DFT results

At the LAK on r²SCAN geometries level, a Zn atom (neighbours O at 1.93, 2.04, 2.13 and 2.45 Å; H at 1.68 Å; nearest metal Ga at 2.86 Å; 1.68 Å from the defect) at interstitial H (charge -1; as H on metal; nearest metals Zn at 1.7 Å, Ga at 1.8 Å, Zn at 3.1 Å, Zn at 3.2 Å and Ga at 3.2 Å) in amorphous Ga-Zn oxide (Ga:Zn = 1:1) (remark: such values missed their lab check; a learned potential made the glass; usually not the lowest form at this charge) shows a ⁶⁷Zn NQCC (C_Q) of -22.3 MHz and a quadrupolar asymmetry parameter ηQ of 0.71.

At the r²SCAN level, a Zn atom (bonded to 5 O; to 4 O without the defect; 2.65 Å from the defect) at an O vacancy holding two H (charge 0; as two H on metals; the missing O was bonded to 2 In, 1 Ga and 1 Zn; nearest metals Zn at 1.7 Å, Ga at 2.0 Å, In at 2.8 Å, In at 2.8 Å and In at 3.2 Å) in amorphous In-Ga-Zn-O (In:Ga:Zn = 3:2:1) (remark: such values missed their lab check; a learned potential made the glass; includes a lasting rearrangement of the glass) shows a ⁶⁷Zn NQCC (C_Q) of 36.7 MHz and a quadrupolar asymmetry parameter ηQ of 0.47.

According to HSE06 on r²SCAN geometries, a Zn atom (bonded to 4 O; 2.78 Å from the defect) at interstitial H (charge -1; as H on metal; nearest metals Zn at 1.7 Å, In at 1.8 Å, Zn at 2.8 Å, Ga at 3.1 Å and In at 3.2 Å) in amorphous In-Ga-Zn oxide (In:Ga:Zn = 3:1:1) (remark: such values missed their lab check; a learned potential made the glass; usually not the lowest form at this charge) has a ⁶⁷Zn NQCC (C_Q) of 34.4 MHz.

According to r²SCAN, a Zn atom (with a share of the trapped electrons; neighbours O at 1.94, 2.02 and 2.20 Å; nearest metal Ga at 2.60 Å; 1.49 Å from the defect) at an O vacancy (charge 0; the missing O was bonded to 1 Ga and 3 Zn; nearest metals Zn at 1.5 Å, Ga at 1.7 Å, Zn at 2.2 Å, Zn at 2.2 Å and Zn at 3.3 Å) in amorphous Ga-Zn oxide (Ga:Zn = 1:2) (remark: such values missed their lab check; a learned potential made the glass) has a ⁶⁷Zn NQCC (C_Q) of 21.8 MHz and a quadrupolar asymmetry parameter ηQ of 0.65.

At the r²SCAN with semicore states level, a Zn atom (bonded to 4 O at 1.97 to 2.10 Å) in amorphous In-Ga-Zn-O (In:Ga:Zn = 4:1:1) (quenched sample no. 6, free of defects) (remark: such values missed their lab check; a learned potential made the glass) shows a ⁶⁷Zn NQCC (C_Q) of 21.0 MHz.

According to LAK on r²SCAN geometries, a Zn atom (bonded to 4 O; 2.57 Å from the defect) at interstitial H (charge +1; as a hydroxyl; nearest metals Zn at 2.5 Å, Zn at 2.5 Å, Zn at 2.6 Å, In at 2.7 Å and In at 3.2 Å) in amorphous In-Ga-Zn-O (In:Ga:Zn = 2:1:3) (remark: such values missed their lab check; a learned potential made the glass; includes a lasting rearrangement of the glass; the sign means little, as η is near 1) has a ⁶⁷Zn NQCC (C_Q) of -23.3 MHz.

According to HSE06 on r²SCAN geometries, a Zn atom (bonded to 4 O; 3.90 Å from the defect) at an O vacancy with one H 4.0 Å away (charge -1; as H on metal; the missing O was bonded to 4 Zn; the metals nearest to the vacant site are In at 1.9 Å, Zn at 2.0 Å, Zn at 2.0 Å, Zn at 2.0 Å and In at 3.2 Å) in amorphous In-Zn oxide (In:Zn = 1:5) (remark: such values missed their lab check; a learned potential made the glass; it may ionize in a larger cell; metals trap two of the electrons, and in HSE06 such forms are almost never as stable as charge +1) has a ⁶⁷Zn NQCC (C_Q) of 33.2 MHz.

At the HSE06 on r²SCAN geometries level, a Zn atom (bonded to 5 O; 3.85 Å from the defect) at an O vacancy holding one H (charge +1; as H on metal; the missing O was bonded to 1 Ga and 2 Zn; nearest metals Ga at 1.8 Å, Zn at 2.1 Å, Zn at 2.8 Å, Zn at 3.2 Å and Zn at 3.3 Å) in amorphous In-Ga-Zn oxide (In:Ga:Zn = 1:1:4) (remark: such values missed their lab check; a learned potential made the glass) shows a ⁶⁷Zn NQCC (C_Q) of 16.5 MHz.

At the LAK on r²SCAN geometries level, a Zn atom (bonded to 5 O; to 4 O without the defect; 2.83 Å from the defect) at interstitial H (charge +1; as a hydroxyl; nearest metals Ga at 2.4 Å, Ga at 2.6 Å, In at 2.6 Å, Zn at 2.8 Å and In at 3.3 Å) in amorphous In-Ga-Zn-O (In:Ga:Zn = 1:4:1) (remark: such values missed their lab check; a learned potential made the glass; includes a lasting rearrangement of the glass) shows a ⁶⁷Zn NQCC (C_Q) of -25.1 MHz.

At the HSE06 on r²SCAN geometries level, a Zn atom (bonded to 4 O; 3.46 Å from the defect) at interstitial H (charge -1; as H on metal; nearest metals Zn at 1.5 Å, Zn at 1.8 Å, Zn at 2.1 Å, Zn at 2.7 Å and Zn at 3.1 Å) in amorphous In-Zn mixed oxide with a molar In-to-Zn ratio of 1:3 (remark: such values missed their lab check; a learned potential made the glass; usually not the lowest form at this charge) shows a ⁶⁷Zn NQCC (C_Q) of -18.5 MHz.

According to LAK on r²SCAN geometries, a Zn atom (neighbours O at 1.93, 1.97 and 2.00 Å; H at 1.68 Å; nearest metal Zn at 2.77 Å; 1.68 Å from the defect) at an O vacancy holding one H (charge +1; as H on metal; the missing O was bonded to 1 In and 2 Zn; nearest metals Zn at 1.7 Å, Zn at 1.9 Å, In at 2.2 Å, Zn at 3.3 Å and Zn at 3.5 Å) in amorphous In-Zn mixed oxide with a molar In-to-Zn ratio of 1:1 (remark: such values missed their lab check; a learned potential made the glass) has a ⁶⁷Zn NQCC (C_Q) of 17.1 MHz and a quadrupolar asymmetry parameter ηQ of 0.52.

At the LAK on r²SCAN geometries level, a Zn atom (bonded to 4 O; 1.51 Å from the defect) at an O vacancy (charge +2; the missing O was bonded to 1 In, 1 Ga and 2 Zn; nearest metals Zn at 1.5 Å, Ga at 2.3 Å, In at 2.4 Å, Ga at 3.2 Å and Zn at 3.3 Å) in low-density amorphous structure of InGaZnO4 at 5.53 grams per cubic centimetre (remark: such values missed their lab check; a learned potential made the glass) shows a ⁶⁷Zn NQCC (C_Q) of -17.2 MHz.

At the HSE06 on r²SCAN geometries level, a Zn atom (bonded to 4 O; to 5 O without the defect; 2.34 Å from the defect) at an O vacancy (charge 0; the missing O was bonded to 3 In and 1 Zn; nearest metals In at 1.7 Å, In at 2.2 Å, Zn at 2.3 Å, In at 2.7 Å and Zn at 3.4 Å) in amorphous In-Zn mixed oxide with a molar In-to-Zn ratio of 2:1 (remark: such values missed their lab check; a learned potential made the glass; it may ionize in a larger cell) shows a ⁶⁷Zn NQCC (C_Q) of 28.2 MHz.

According to HSE06 on r²SCAN geometries, a Zn atom (bonded to 4 O; 2.74 Å from the defect) at an O vacancy holding one H (charge -1; as H on metal; the missing O was bonded to 2 In and 2 Zn; nearest metals Zn at 1.9 Å, In at 2.1 Å, In at 2.3 Å, Zn at 2.7 Å and Zn at 3.2 Å) in amorphous In-Zn mixed oxide with a molar In-to-Zn ratio of 1:2 (remark: such values missed their lab check; a learned potential made the glass; it may ionize in a larger cell; metals trap two of the electrons, and in HSE06 such forms are almost never as stable as charge +1) has a ⁶⁷Zn NQCC (C_Q) of 23.5 MHz.

According to HSE06 on r²SCAN geometries, a Zn atom (bonded to 4 O; 2.62 Å from the defect) at an O vacancy holding one H (charge +1; as H on metal; the missing O was bonded to 1 Ga and 3 Zn; nearest metals Ga at 1.8 Å, Zn at 2.1 Å, Zn at 2.6 Å, Zn at 2.8 Å and Ga at 3.2 Å) in amorphous Ga-Zn oxide (Ga:Zn = 1:5) (remark: such values missed their lab check; a learned potential made the glass) has a ⁶⁷Zn NQCC (C_Q) of 33.9 MHz.

According to HSE06 on r²SCAN geometries, a Zn atom (bonded to 4 O; to 3 O without the defect; 2.54 Å from the defect) at interstitial H (charge -1; as a hydroxyl; nearest metals Ga at 2.4 Å, Zn at 2.5 Å, Zn at 2.5 Å, Ga at 2.6 Å and Ga at 2.7 Å) in amorphous Ga-Zn mixed oxide with a molar Ga-to-Zn ratio of 5:1 (remark: such values missed their lab check; a learned potential made the glass; metals trap two of the electrons; includes a lasting rearrangement of the glass) has a ⁶⁷Zn NQCC (C_Q) of 30.2 MHz.

At the HSE06 on r²SCAN geometries level, a Zn atom (bonded to 5 O; 3.25 Å from the defect) at an O vacancy holding two H (charge 0; as two H on metals; the missing O was bonded to 3 In and 1 Zn; nearest metals In at 2.0 Å, Zn at 2.1 Å, In at 2.2 Å, In at 2.3 Å and Zn at 3.6 Å) in amorphous In-Ga-Zn-O (In:Ga:Zn = 2:1:2) (remark: such values missed their lab check; a learned potential made the glass; the sign means little, as η is near 1) shows a ⁶⁷Zn NQCC (C_Q) of -16.7 MHz.

According to r²SCAN, a Zn atom (bonded to 3 O; to 4 O without the defect; 2.70 Å from the defect) at an O vacancy (charge +2; the missing O was bonded to 2 Ga and 2 Zn; nearest metals Ga at 2.2 Å, Zn at 2.4 Å, Ga at 2.4 Å, Zn at 2.7 Å and Zn at 2.8 Å) in amorphous Ga-Zn mixed oxide with a molar Ga-to-Zn ratio of 2:1 (remark: such values missed their lab check; a learned potential made the glass) has a ⁶⁷Zn NQCC (C_Q) of 54.9 MHz and a quadrupolar asymmetry parameter ηQ of 0.05.

According to HSE06 on r²SCAN geometries, a Zn atom (bonded to 4 O; 2.28 Å from the defect) at interstitial H (charge -1; as a hydroxyl; nearest metals Zn at 2.3 Å, Ga at 2.6 Å, In at 2.7 Å, In at 2.7 Å and In at 2.8 Å) in amorphous In-Ga-Zn-O (In:Ga:Zn = 1:2:1) (remark: such values missed their lab check; a learned potential made the glass; metals trap two of the electrons, and in HSE06 such forms are almost never as stable as charge +1; includes a lasting rearrangement of the glass) has a ⁶⁷Zn NQCC (C_Q) of 16.4 MHz.

According to HSE06 on r²SCAN geometries, a Zn atom (bonded to 4 O; 3.07 Å from the defect) at an O vacancy (charge +2; the missing O was bonded to 2 In and 1 Zn; nearest metals Zn at 2.3 Å, In at 2.3 Å, In at 2.5 Å, Zn at 3.0 Å and Zn at 3.1 Å) in amorphous In-Zn mixed oxide with a molar In-to-Zn ratio of 5:1 (remark: such values missed their lab check; a learned potential made the glass) has a ⁶⁷Zn NQCC (C_Q) of -19.4 MHz.

According to r²SCAN, a Zn atom (bonded to 3 O; 3.17 Å from the defect) at an O vacancy with one H 2.2 Å away (charge -1; as H on metal; the missing O was bonded to 3 Ga; the metals nearest to the vacant site are Ga at 1.6 Å, Ga at 1.6 Å, Ga at 2.5 Å, Ga at 3.2 Å and Ga at 3.3 Å) in amorphous In-Ga-Zn-O (In:Ga:Zn = 1:3:2) (remark: such values missed their lab check; a learned potential made the glass; metals trap two of the electrons, and in HSE06 such forms are almost never as stable as charge +1) has a ⁶⁷Zn NQCC (C_Q) of 49.7 MHz and a quadrupolar asymmetry parameter ηQ of 0.62.

At the LAK on r²SCAN geometries level, a Zn atom (bonded to 4 O; 2.98 Å from the defect) at an O vacancy (charge +2; the missing O was bonded to 2 In and 2 Zn; nearest metals In at 2.1 Å, Zn at 2.4 Å, In at 2.5 Å, Zn at 2.7 Å and Zn at 2.9 Å) in amorphous In-Ga-Zn-O (In:Ga:Zn = 5:1:3) (remark: such values missed their lab check; a learned potential made the glass; includes a lasting rearrangement of the glass) shows a ⁶⁷Zn NQCC (C_Q) of -19.0 MHz.

According to HSE06 on r²SCAN geometries, a Zn atom (bonded to 4 O; 2.65 Å from the defect) at interstitial H (charge -1; as a hydroxyl; nearest metals Zn at 2.6 Å, Zn at 2.6 Å, Zn at 2.6 Å, Ga at 2.7 Å and Zn at 2.7 Å) in amorphous In-Ga-Zn-O (In:Ga:Zn = 1:3:6) (remark: such values missed their lab check; a learned potential made the glass; metals trap two of the electrons, and in HSE06 such forms are almost never as stable as charge +1; includes a lasting rearrangement of the glass; the sign means little, as η is near 1) has a ⁶⁷Zn NQCC (C_Q) of 22.3 MHz.

According to HSE06 on r²SCAN geometries, a Zn atom (neighbours O at 1.93, 1.97 and 2.04 Å; H at 1.71 Å; nearest metal Zn at 2.93 Å; 1.71 Å from the defect) at an O vacancy holding one H (charge -1; as H on metal; the missing O was bonded to 4 Zn; nearest metals Zn at 1.8 Å, Zn at 1.9 Å, Zn at 2.1 Å, Zn at 2.1 Å and Ga at 3.5 Å) in amorphous In-Ga-Zn-O (In:Ga:Zn = 5:1:6) (remark: such values missed their lab check; a learned potential made the glass; it may ionize in a larger cell; metals trap two of the electrons, and in HSE06 such forms are almost never as stable as charge +1) has a ⁶⁷Zn NQCC (C_Q) of -11.7 MHz and a quadrupolar asymmetry parameter ηQ of 0.76.

At the HSE06 on r²SCAN geometries level, a Zn atom (bonded to 4 O; 3.92 Å from the defect) at interstitial H (charge -1; as H on metal; nearest metals In at 1.8 Å, Zn at 2.0 Å, Ga at 2.7 Å, In at 2.8 Å and Zn at 2.9 Å) in amorphous In-Ga-Zn-O (In:Ga:Zn = 3:1:2) (remark: such values missed their lab check; a learned potential made the glass; usually not the lowest form at this charge; includes a lasting rearrangement of the glass) shows a ⁶⁷Zn NQCC (C_Q) of -20.9 MHz.

At the LAK on r²SCAN geometries level, a Zn atom (bonded to 4 O; 3.03 Å from the defect) at an O vacancy holding one H (charge +1; as H on metal; the missing O was bonded to 2 In and 1 Ga; nearest metals Ga at 1.9 Å, In at 1.9 Å, In at 2.5 Å, Ga at 2.9 Å and Zn at 3.0 Å) in amorphous In-Ga-Zn-O (In:Ga:Zn = 2:3:1) (remark: such values missed their lab check; a learned potential made the glass; the sign means little, as η is near 1) shows a ⁶⁷Zn NQCC (C_Q) of -22.9 MHz.

At the LAK on r²SCAN geometries level, a Zn atom (bonded to 5 O at 1.97 to 2.31 Å) in amorphous In-Ga-Zn-O (In:Ga:Zn = 1:1:2) (quenched sample no. 8, free of defects) (remark: such values missed their lab check; a learned potential made the glass) shows a ⁶⁷Zn NQCC (C_Q) of -19.6 MHz.